Computed values

## Cl diffusion along the Σ5 (310)[001] symmetric tilt grain boundary in fcc Ag
r2SCAN meta-GGA results
remark: this method missed its lab check
segregation energy from the energetically most favorable site in bulk silver (negative if exothermic): -0.65 eV